Computed values

## theta-alumina, hydrogen–fluorine complex (H<sub>i</sub>–F<sub>O</sub>), charge -1, spin 1/2, on the O site with 3 Al at a mean 1.83 Å, about C1 symmetry, nucleus: Al with 4 O at 1.78 to 1.83 Å, 2.61 Å from the atom with the most spin
PBEsol on HSE06 geometries results
remark: this charge is never the stable one
quadrupole coupling eQVzz/h of ²⁷Al: 3.78 MHz
net spin on the atom (in its Voronoi cell): 0.154 electrons

## wurtzite AlN (P63mc), Zn on Al's site next to Zn on Al's site, charge 0, spin 1, about Cs symmetry, nucleus: Al with 4 N at 1.87 to 1.90 Å, 4.38 Å from the atom with the most spin, mean of 2 alike
r²SCAN on HSE06 geometries results
remark: sensitive to the k-mesh
quadrupole coupling eQVzz/h of ²⁷Al: 4.47 MHz
net spin on the atom (in its Voronoi cell): -0.003 electrons